Calculated properties

Task: estimate the HSE06 result for neutral zinc on the cadmium site (site 2 of 4) in ZnHgCd4Te6 (#8) (36-atom supercell).
Answer: computed widest gap near the Fermi level 1.182 eV and computed gap between filled and empty levels 1.182 eV

Q: What does vdW-DF-C09 give for NiAgCu4 (P-3m1)?
A: The net magnetic moment is 0.0 μB/atom.

Task: estimate the optPBE-vdW result for Zr substituting for Cu in CuBC4N4 (P-43m) (1 in 4).
Answer: net spin moment of the cell 0.999 μB and largest spin moment on one atom 0.412 μB

Task: estimate the HSE06 result for the (100) surface of RuLaNAs (#129) (4.0 Å thin film).
Answer: density of states within about 0.2 eV of the Fermi level 0.508 states/eV per atom

Task: estimate the r2SCAN result for a tin atom occupying a gallium lattice site in GaHg2CuSe4 (#82) (1 of 5 replaced).
Answer: substitution energy 1.4 eV

Q: What does LDA give for N substituting for O (site 3 of 3) in Ru2O5 (C2/c) (1 in 20) (remark: doubtful: it includes the strain energy of another functional's geometry)?
A: The substitution energy is 2.7 eV.

Task: estimate the PBEsol result for BaBiO3 (P-1).
Answer: density of states within about 0.4 eV of the Fermi level 0.083 states/eV per atom

Q: What does LDA give for neutral antimony on the phosphorus site in Ga6PAs2Sb3 (#156) (48-atom cell, chemical potentials of the pure elements) (remark: doubtful: it includes the strain energy of another functional's geometry)?
A: The formation energy is 0.2 eV.